DFT results

With r²SCAN+rVV10, we obtain for W_2 on unpassivated Si(100) p(2×2) (buckled-dimer reconstruction) (lowest-energy isomer identified, without surface reaction) (remark: this method missed its lab check; may include a change of the surface itself; rests on an intact structure that is metastable against reacting with the surface) an energy released per atom when isolated adatoms aggregate into the cluster (positive if exothermic) of 0.33 eV, an E_(N−1) + E_1 − E_N (adsorbed clusters and isolated adatom) of 0.65 eV, a formation energy per atom relative to the bulk metal of 2.34 eV and a mean adsorption energy per atom relative to free atoms (positive = exothermic) of 6.01 eV.

Calculations on a 5-atom iridium nucleus on the surface of monolayer MoTe2 (lowest-energy isomer identified, without surface reaction) with r²SCAN+rVV10 (remark: this method missed its lab check) yield an energy released per atom when isolated adatoms aggregate into the cluster (positive if exothermic) of 1.30 eV, a formation energy per atom relative to the bulk metal of 2.84 eV and a mean adsorption energy per atom relative to free atoms (positive = exothermic) of 4.74 eV.

Calculations on a cluster of 6 Ru atoms on the clean (100) surface of distorted cubic TaN (lowest-energy isomer identified, without surface reaction) with DFT (PBEsol) (remark: the same calculation in r2SCAN+rVV10 missed its lab check; a larger cell may hold a lower, longer shape; rests on an intact structure that is metastable against reacting with the surface; a soft, vacancy-free slab, unlike the real crystal) yield an energy released per atom when isolated adatoms aggregate into the cluster (positive if exothermic) of 0.75 eV and an E_(N−1) + E_1 − E_N (adsorbed clusters and isolated adatom) of 0.94 eV.

Calculations on a 3-atom copper cluster adsorbed on the α-cristobalite SiO2(101) surface bearing 2.4 trimethylsiloxy and 2.4 OH groups per nm² (lowest-energy isomer identified, without surface reaction) with r²SCAN+rVV10 (remark: this method missed its lab check; an atom lies within the surface; may include a change of the surface itself) yield an energy released per atom when isolated adatoms aggregate into the cluster (positive if exothermic) of 1.23 eV and an E_(N−1) + E_1 − E_N (adsorbed clusters and isolated adatom) of 1.15 eV.

Calculations on a 4-atom cobalt nucleus on the surface of monolayer WSe2 (lowest-energy isomer identified, without surface reaction) with rev-vdW-DF2 (remark: the same calculation in r2SCAN+rVV10 missed its lab check; rests on an intact structure that is metastable against reacting with the surface; a cluster changed between flat and heaped in this method; the flat form isn't level) yield an energy released per atom when isolated adatoms aggregate into the cluster (positive if exothermic) of 0.76 eV, an E_(N−1) + E_1 − E_N (adsorbed clusters and isolated adatom) of 1.45 eV, a formation energy per atom relative to the bulk metal of 2.33 eV, a mean adsorption energy per atom relative to free atoms (positive = exothermic) of 2.84 eV and a ΔE of fission into supported clusters of size 2 and 2 of 0.98 eV.

Calculations on a 6-atom Ir cluster on TiN(111), with a full layer of O in the places of the next N, and H on one O in three (lowest-energy isomer identified, without surface reaction) with r²SCAN+rVV10 (remark: this method missed its lab check; a larger cell may hold a lower, longer shape; rests on an intact structure that is metastable against reacting with the surface; an idealized termination) yield an energy released per atom when isolated adatoms aggregate into the cluster (positive if exothermic) of 3.19 eV, a formation energy per atom relative to the bulk metal of 3.01 eV, a mean adsorption energy per atom relative to free atoms (positive = exothermic) of 4.56 eV, a ΔE of fission into supported clusters of size 4 and 2 of 4.80 eV and a ΔE of fission into supported clusters of size 3 and 3 of 4.86 eV.

With rev-vdW-DF2, we obtain for the clean AlN(10-10) surface with an adsorbed Ru_6 cluster (lowest-energy isomer identified, without surface reaction) (remark: the same calculation in r2SCAN+rVV10 missed its lab check; a larger cell may hold a lower, longer shape; the flat form isn't level) an energy released per atom when isolated adatoms aggregate into the cluster (positive if exothermic) of 1.71 eV, an E_(N−1) + E_1 − E_N (adsorbed clusters and isolated adatom) of 2.65 eV, a formation energy per atom relative to the bulk metal of 1.88 eV, a mean adsorption energy per atom relative to free atoms (positive = exothermic) of 5.28 eV, a ΔE of fission into supported clusters of size 4 and 2 of 3.14 eV and a ΔE of fission into supported clusters of size 3 and 3 of 4.83 eV.

Calculations on the clean MgO(100) surface with an adsorbed Pt_6 cluster (lowest-energy isomer identified, without surface reaction) with rev-vdW-DF2 (remark: the same calculation in r2SCAN+rVV10 missed its lab check) yield an energy released per atom when isolated adatoms aggregate into the cluster (positive if exothermic) of 1.45 eV, an E_(N−1) + E_1 − E_N (adsorbed clusters and isolated adatom) of 1.94 eV, a formation energy per atom relative to the bulk metal of 1.80 eV, a ΔE of fission into supported clusters of size 4 and 2 of 3.28 eV and a ΔE of fission into supported clusters of size 3 and 3 of 3.06 eV.

Calculations on 3-atom tin cluster on the (110) surface of tantalum (lowest-energy isomer identified, without surface reaction) with DFT (PBEsol) (remark: the same calculation in r2SCAN+rVV10 missed its lab check) yield an energy released per atom when isolated adatoms aggregate into the cluster (positive if exothermic) of 0.28 eV and an E_(N−1) + E_1 − E_N (adsorbed clusters and isolated adatom) of 0.45 eV.

With r²SCAN+rVV10, we obtain for the clean InP(110) surface with an adsorbed Cu_5 cluster (lowest-energy isomer identified, without surface reaction) (remark: this method missed its lab check; an atom lies within the surface; may include a change of the surface itself; includes the cost of raising sunken adatoms to the surface; rests on an intact structure that is metastable against reacting with the surface) an energy released per atom when isolated adatoms aggregate into the cluster (positive if exothermic) of 0.50 eV and an E_(N−1) + E_1 − E_N (adsorbed clusters and isolated adatom) of 0.35 eV.

Calculations on a 3-atom Ir cluster on Ru(0001), with a full layer of H in fcc hollows (lowest-energy structure found, surface reactions included) with DFT (PBEsol) (remark: the same calculation in r2SCAN+rVV10 missed its lab check; it reacts with the surface, and a lower structure may well be missing) yield an energy released per atom when isolated adatoms aggregate into the cluster (positive if exothermic) of 0.83 eV, a formation energy per atom relative to the bulk metal of 1.39 eV and a mean adsorption energy per atom relative to free atoms (positive = exothermic) of 6.98 eV.

With DFT (PBEsol), we obtain for 6-atom titanium cluster on the (110) surface of tungsten (lowest-energy isomer identified, without surface reaction) (remark: the same calculation in r2SCAN+rVV10 missed its lab check) an energy released per atom when isolated adatoms aggregate into the cluster (positive if exothermic) of 0.39 eV, an E_(N−1) + E_1 − E_N (adsorbed clusters and isolated adatom) of 0.51 eV, a formation energy per atom relative to the bulk metal of -0.41 eV, a mean adsorption energy per atom relative to free atoms (positive = exothermic) of 6.23 eV, a ΔE of fission into supported clusters of size 4 and 2 of 0.61 eV and a ΔE of fission into supported clusters of size 3 and 3 of 0.72 eV.